{"compound": "tetragonal TaTi3P2", "space_group": "I4mm", "method": "r²SCAN+SOC", "V/N [Å³ per atom]": 15}
{"compound": "orthorhombic C2Cl4N3P", "space_group": "Cmcm", "system": "+1.5% biaxial strain in the (010) plane, other dimensions held", "method": "rVV10", "E_strain [meV atom⁻¹]": 0.741, "average in-plane stress (σ_xx + σ_yy)/2 (tensile > 0) [GPa]": 0.393}
{"compound": "AgZn2GaO4", "space_group": "I-42m", "system": "at 16 GPa", "method": "DFT (r2SCAN)", "V/N [Å³ per atom]": 11}
{"compound": "LaPdZn", "space_group": "Pnma", "system": "+1% uniaxial strain along [001]", "method": "SevenNet-l3i5 (machine-learned potential)", "remark": "doubtful: it relaxed to a cell whose proportions differ from the given one's by over 8%", "E_strain [meV atom⁻¹]": 0.184, "uniaxial tensile stress (negative in compression) [GPa]": 0.270}
{"compound": "monoclinic C12H16CdN2Te8", "space_group": "C2/m", "method": "r²SCAN+D3(BJ)", "density [g/cm³]": 3.403, "⟨d_NN⟩ [Å]": 1.452, "lattice parameter a [Å]": 14.80, "unit-cell edge length b [Å]": 8.877, "cell length c [Å]": 11.08, "angle between the a and c axes of the conventional cell [deg]": 117.7}
{"compound": "rhombohedral Ge6SnSe8", "space_group": "R-3", "method": "rev-vdW-DF2", "V/N [Å³ per atom]": 26}
{"compound": "trigonal ULa2O6", "space_group": "P-3m1", "method": "LDA+U", "average electron effective mass [m0]": 5.06}
{"compound": "rhombohedral LiAuCl2", "space_group": "R-3m", "method": "hybrid DFT (HSE06)", "calculated E_g^dir [eV]": 4.832}
{"compound": "KTlI2", "space_group": "R-3m", "method": "hybrid DFT (HSE06)", "calculated E_g^dir [eV]": 3.825, "hole effective mass (harmonic mean over directions) [m0]": 1.089}
{"compound": "orthorhombic V4Ru8Ga3Si", "space_group": "Pmmm", "system": "-1% uniaxial strain along [010]", "method": "DFT (r2SCAN)", "lattice parameter a [Å]": 5.974, "unit-cell edge length b [Å]": 5.897, "cell length c [Å]": 5.992, "density [g/cm³]": 9.830, "⟨d_NN⟩ [Å]": 2.571, "smallest first-neighbour distance of silicon [Å]": 2.563}
{"compound": "Au3Ag4Co2In3", "space_group": "P3m1", "method": "r²SCAN+rVV10", "total magnetic moment per atom [μB/atom]": 0.3}
{"compound": "Li3N", "space_group": "Cmcm", "method": "mTASK", "median photon energy hν for optical transitions [eV]": 7.196}